Simulation summary

At the LC-ωPBE level, an AsGaIn≡As• centre near the interface of Al₂O₃ on As-terminated In₀.₅Ga₀.₅As(001) (1.4 Å into the In0.5Ga0.5As from interface 2, the lower As-terminated (001) face of In0.5Ga0.5As against Al2O3, total charge 0, reaction: among the atoms of As• + HF, a step that breaks As-H and forms As-H) (remark: one path at one site in one model; the dangling bond's spin starts on another atom; not checked against measurements) shows an energy of the reaction-path starting point relative to the neutral dangling bond and HF at infinite separation of -1.70 eV and a ΔE_rxn (separated reactants → separated products) of 1.87 eV.

At the RPBE level, a Si dangling bond back-bonded to three Si atoms near the HfSiO₄/Si(001) interface (0.6 Å into the Si from interface 1, the upper (001) face of Si against HfSiO4, total charge 0, reaction: Si• + HF → Si-F + H) (remark: one path at one site in one model; the released atom ends up bonded, not free; not checked against measurements) shows an energy of the reaction-path starting point relative to the neutral dangling bond and HF at infinite separation of 0.05 eV, an EFS − E(DB⁰) − E(HF, gas) of 0.89 eV and a ΔE_rxn (separated reactants → separated products) of 0.76 eV.